When Ge substituting for Si (4-fold site) in Sr2MgAu4Si3 (P-4m2) (1 in 12) is calculated with r2SCAN, the density of states within about 0.4 eV of the Fermi level is 0.367 states/eV per atom. We ran HSE06 on W2TiMoSi4 (Pmm2) and found that its density of states within about 0.4 eV of the Fermi level is 0.342 states/eV per atom. We ran rMS-RPBEl on Mg2Sc3Ag3 (P-1, no. 2) and found that its density of states within about 0.4 eV of the Fermi level is 0.746 states/eV per atom. When N substituting for C (N(C)) in TiV2C2 (Immm, no. 71) (7.14% N substitution) is calculated with r2SCAN-L, the density of states within about 0.4 eV of the Fermi level is 0.446 states/eV per atom. We ran vdW-DF2 on Fe substituting for Mn (Fe(Mn)) (14-fold site) in Mn4Co5Ni (P4/mmm, no. 123) (25% Fe substitution) and found that its density of states within about 0.4 eV of the Fermi level is 1.060 states/eV per atom, its spin polarisation near the Fermi level is -8.32 %, its net spin moment of the cell is 20.08 μB and its largest spin moment on one atom is 3.048 μB. We ran HSE12s on a neutral vacancy on the Pd sublattice (V(Pd)) in ScPdSi (P31m, no. 157) (cell size N_atoms = 27) and found that its density of states within about 0.4 eV of the Fermi level is 0.416 states/eV per atom. When a neutral vacancy on the Ru sublattice (V(Ru)) in Nb6RuAu (Pm-3, no. 200) (cell size N_atoms = 32) is calculated with HSE06, the density of states within about 0.4 eV of the Fermi level is 0.730 states/eV per atom. We ran HSE06 on Y substituting for Ti in B11 TiAu (P4/nmm) (1 in 16) and found that its density of states within about 0.4 eV of the Fermi level is 0.422 states/eV per atom.